Computed values

Task: estimate the DFT (r2SCAN) result for WNi2(110) in Immm, orthorhombic (4.2 Å film).
Answer: surface energy per unit area 2.53 J/m²